1. cubic ZrAuIn (space group No. 216): r2SCAN density 9.90 g cm⁻³, energy above the convex hull of competing phases -76 meV per atom, cohesive energy (E_coh) 4.45 eV per atom
2. (100)-oriented triclinic YWN₂ surface (space group No. 2): r2SCAN+rVV10 surface energy σ 2.04 J/m2
3. NaCaBeSi2O6F (space group P212121): r2SCAN density 2.98 g cm⁻³, energy above the convex hull of competing phases -19 meV per atom, cohesive energy (E_coh) 6.00 eV per atom [observed: density 2.948 g/cm³ (leucophanite, calculated from X-ray cell)]
4. rhombohedral Sb₂Te₂S (space group No. 166), temperature: 600, bands: hse06: Boltzmann transport with scattering in proportion to the density of states (r2SCAN's bands fitted to HSE06's, with spin-orbit coupling) thermopower of the undoped material at 600 K with DOS-proportional scattering 145 uV/K
5. cubic Gd₃AlO (space group No. 221): r2SCAN+rVV10 shear modulus 53 GPa, Young's modulus E 131 GPa
6. monoclinic Cu₂SnSe₂S (space group No. 9): r2SCAN density 5.46 g cm⁻³, cohesive energy (E_coh) 3.55 eV per atom, density of states at the Fermi level 0.007 per eV per atom
7. orthorhombic Nd₃TaO₇ (space group No. 63): HSE06 (remark: 4f levels left out) computed min. direct gap 4.93 eV
8. tetragonal AgHgCdAlS₄ (space group No. 82): r2SCAN+rVV10 density 5.18 g cm⁻³, energy above the convex hull of competing phases 14 meV per atom, cohesive energy (E_coh) 3.35 eV per atom
9. orthorhombic BaAu₃Zn₂ (space group No. 63): r2SCAN formation energy -0.58 eV per atom
10. GaAlN2 (space group P3m1): Boltzmann equation in r2SCAN+rVV10 coherence fraction κ_C/(κ_P + κ_C) at 300 K from r2SCAN BTE calculations 0.02 %, ratio of largest to smallest principal lattice thermal conductivity at 300 K from the phonon Boltzmann equation at the r²SCAN level 1.63, lattice thermal conductivity along the least conductive direction at 300 K (BTE, r2SCAN) 135.22 W/(m K), mean relative phonon linewidth at 300 K (BTE, r2SCAN) 0.29 %, r²SCAN+rVV10 κ_l,avg at T = 300 K 192.01 W/(m K)
11. monoclinic AgBiW₂O₈ (space group No. 12): r2SCAN with independent particles and HSE06's gap V_d 23.4, spread in the absorption edge across light polarizations 0.16 eV, IPA optical dielectric constant 4.91, theoretical maximum solar cell efficiency for a film 500 nm thick 0.0 %, optical absorption coefficient α at 589 nm 0.00 per μm
12. monoclinic ZrSnO₄ (space group No. 13), temperature: 900, bands: hse06, carriers: electrons, doping: 19: r2SCAN's bands fitted to HSE06's (with spin-orbit coupling) E_g of the adopted band structure in HSE06 with spin-orbit interaction 5.25 eV
13. monoclinic Li₂SnSe₃ (space group No. 9): r2SCAN bulk elastic modulus 28 GPa
14. Pd5AgAs (space group P4/mmm): r2SCAN, from the optical spectrum free-carrier plasma energy 5.19 eV
15. La4NCl5 (space group C2/m): r2SCAN ΔE (1st peak − 1st inflection point) 0.6 eV
16. orthorhombic PrCu₄Al (space group No. 65): Meep, on r2SCAN wire-grid polarizer extinction ratio at 365 nm 20.6 dB, TM transmittance of the wire-grid polarizer at 365 nm 65 %